{"compound": "Rb3Sc3Te4Se2", "space_group": "C2/m", "method": "GGA-PBEsol", "hole mass (harmonic mean over directions) [m_e]": 0.307, "shear modulus (Hill average) [GPa]": 20.63, "Young's modulus (Hill average) [GPa]": 51.63, "highest zone-centre vibration of the computed cell [cm⁻¹]": 246.2, "energy of mixing from RbScTe2 and RbScSe2 in the R-3m structure [meV/atom]": 12.83, "Poisson's ratio (Hill average)": 0.251}
{"compound": "WHfMo2S8", "space_group": "P-6m2", "method": "vdW-DF-cx", "volume [Å³ per atom]": 18.5}
{"compound": "HfNb2Mo3", "space_group": "P4/mmm", "method": "r2SCAN+SOC", "volume [Å³ per atom]": 17.1}
{"compound": "CdPb2SeTe2", "space_group": "I-4m2", "method": "r²SCAN", "density [g/cm³]": 5.823, "mean distance to the nearest neighbour [Å]": 2.912, "lattice constant a [Å]": 4.802, "lattice constant c [Å]": 21.29, "mean distance from the Pb site to its 4 nearest neighbours [Å]": 3.053}